Computed values

r2SCAN run on monoclinic CsGeH (space group P21/m) finished: electronic band gap at the r2SCAN level without SOC = 0.73 eV
r2SCAN run on tetragonal Ti2Cu2Au (space group P4/mbm) finished: ρλ figure of merit along the worst transport axis = 25.0 ×10⁻¹⁶ Ω m²
r2SCAN run on BaZn2(BO3)2 (space group P212121) finished: valence-band separation Ev1 − Ev2 = 0.00 eV
r2SCAN run on tetragonal Li2HfTiPt2Ga2 (space group P-4m2) finished: electron effective mass = 1.50 mₑ
r2SCAN run on monoclinic Y6C2TeS3 (space group C2/m) finished: mean imaginary dielectric constant ε₂ due to interband transitions at wavelengths of 800 to 2500 nm = 7.6
r²SCAN+rVV10 run on tetragonal BaGaSbF (space group P4/nmm) finished: Vzz(Ba) = 7.04 ×10²¹ V/m², ηQ(Ba) = 0.00, absolute value of the nuclear quadrupole coupling constant of barium = 40.2 MHz, highest Ba NQR frequency = 20.1 MHz, Vzz(Ga) = -1.95 ×10²¹ V/m², ηQ(Ga) = 0.00
r2SCAN run on monoclinic NiAuAs4 (space group P21/c) finished: ωp = 4.08 eV, root-mean-square Fermi velocity = 5.07 ×10⁵ m/s, bulk resistivity × electron mean free path = 15.9 ×10⁻¹⁶ Ω m², lowest free-carrier plasma energy = 3.97 eV, ωp,max = 4.17 eV, ρ0λ along the best axis = 15.3 ×10⁻¹⁶ Ω m²
r²SCAN+rVV10 run on monoclinic LiBiI4 (space group P2/m) finished: hole effective mass at 18° from the a axis = 0.62 mₑ, valence-band hole effective mass at an angle of 18° to the reciprocal axis c* = 0.92 mₑ, hole eff. mass (b direction) = 2.3 mₑ
r2SCAN run on monoclinic BaPd2Sn2 (space group C2/m) finished: Fermi-level DOS projected onto Ba 5d orbitals (per eV per Ba atom) = 0.56, Fermi-level DOS projected onto Pd 4d orbitals (per eV per Pd atom) = 0.24, Fermi-level DOS projected onto Sn 5s orbitals (per eV per Sn atom) = 0.057, Fermi-level DOS projected onto Sn 5p orbitals (per eV per Sn atom) = 0.60
r2SCAN run on Sr2RhNbO6 (space group Fm-3m) finished: average atomic basin volume of strontium from Bader analysis = 16.1 Å³, average atomic basin volume of rhodium from Bader analysis = 11.0 Å³, average atomic basin volume of niobium from Bader analysis = 8.6 Å³, average atomic basin volume of oxygen from Bader analysis = 12.3 Å³
r2SCAN run on orthorhombic Ag4Au8Sb (space group Pmm2) finished: Fermi-level DOS projected onto Ag 4d orbitals (per eV per Ag atom) = 0.048, Fermi-level DOS projected onto Au 5d orbitals (per eV per Au atom) = 0.074, Fermi-level DOS projected onto Sb 5s orbitals (per eV per Sb atom) = 0.076, Fermi-level DOS projected onto Sb 5p orbitals (per eV per Sb atom) = 0.61
r2SCAN run on VRu3Ga2 (space group P4/mmm) finished: volume = 13 Å³/atom
r2SCAN run on Ba2ZnAl4Ge3 (space group P-4m2) finished: CIELAB lightness = 80, colour parameter a* = -1, CIELAB b* = 2, chroma in the CIE L*a*b* colour space = 2
r2SCAN run on antiperovskite SrPt3P finished: compression modulus = 142 GPa
r2SCAN run on hexagonal ScNi4B (space group P6/mmm) finished: shortest Ni–B bond length = 1.99 Å, distance between nearest nickel atoms = 2.41 Å, shortest Sc–B bond length = 2.78 Å, shortest Sc–Ni bond length = 2.78 Å
r²SCAN+rVV10 run on Ba3PAt2 (space group C2/m) finished: density of states at the Fermi level with spin-orbit coupling = 0.49 per eV per atom
r²SCAN with spin–orbit coupling run on rhombohedral AgBi2SbS6 (space group R3) finished: valence-band spin-splitting energy = 29 meV, CB spin splitting = 36 meV, conduction-band spin-splitting constant α = 0.20 eV Å
r2SCAN run on trigonal PdSnF6 (space group P-31c) finished: 4d orbital population per Pd atom (occupied states) = 8.2, occupied Pd 4d band centre relative to the VBM = -1.20 eV, 5s orbital population per Sn atom (occupied states) = 0.5, occupied Sn 5s band centre relative to the VBM = -7.32 eV, 5p orbital population per Sn atom (occupied states) = 0.6, occupied Sn 5p band centre relative to the VBM = -4.89 eV
r2SCAN run on orthorhombic Ba(ClO4)2 (space group Fddd) finished: average Ba Bader charge = 1.78 e, average Cl Bader charge = 3.40 e, average O Bader charge = -1.07 e
r2SCAN run on monoclinic Zr4Ta2In3N3 (space group C2/c) finished: calculated VBM–CBM gap = 0.0 eV
r²SCAN shifted to the HSE06 gap run on alpha-LiUO2(PO4) (space group P-1) finished: threshold energy for direct absorption of 1 per micrometer = 4.48 eV, calculated absorption onset energy minus bandgap = 0.15 eV, threshold energy for direct absorption of 10 per micrometer = 4.70 eV, absorption coefficient at 589 nm from direct transitions = 0.00 per μm, ideal solar conversion efficiency of a 0.5 micron thick PV cell without phonon-assisted absorption = 0.0 %
r²SCAN+rVV10 run on NbPd2Te3 (space group P21/m) finished: spectral reflectance R(λ) at 450 nm = 46 %, spectral reflectance R(λ) at 550 nm = 46 %, spectral reflectance R(λ) at 633 nm = 43 %, spectral reflectance R(λ) at 650 nm = 42 %
r2SCAN run on tetragonal La9In2Ga (space group P4/mmm) finished: Fermi-level DOS projected onto La 5d orbitals (per eV per La atom) = 1.24, Fermi-level DOS projected onto La 4f orbitals (per eV per La atom) = 0.13, Fermi-level DOS projected onto In 5s orbitals (per eV per In atom) = 0.008, Fermi-level DOS projected onto In 5p orbitals (per eV per In atom) = 0.61, Fermi-level DOS projected onto Ga 4s orbitals (per eV per Ga atom) = 0.008, Fermi-level DOS projected onto Ga 4p orbitals (per eV per Ga atom) = 0.66
r2SCAN run on cubic YAgZn2 (space group Fm-3m) finished: elastic modulus c11 = 111 GPa, elastic modulus c12 = 68.8 GPa, elastic modulus c44 = 38.2 GPa